DFT results

Na2OsO4 in P-62m, biaxially strained by -2.4% in the (0001) plane
functional: PBE
energy relative to the unstrained cell: 6.133 meV/atom
mean in-plane stress, positive in tension: -3.091 GPa

Lu2ScInN4 in I-4m2
functional: LAK
computed band gap: 1.30 eV

CoCu in P-6m2
functional: PBEsol
volume: 11.0 Å³/atom

CuO, two-dimensional (2D) nanosheet
functional: MS2
density of states within about 0.2 eV of the Fermi level: 0.411 states/eV per atom

WAs in I4_1md
functional: rev-vdW-DF2
volume: 16.5 Å³/atom

Fe2PtPd in I4/mmm
functional: PET-OMat-S (machine-learned potential)
volume: 13.1 Å³/atom

GeBi2Te4, sheet, +1% uniaxial strain in its plane, at right angles to a shortest lattice vector
functional: HSE06@PBE
remark: doubtful
electron affinity: 4.19 eV

ordered HfS0.5Se1.5, two-dimensional (2D) nanosheet
functional: r²SCAN+rVV10
remark: doubtful
mean electron mass: 0.39 m_e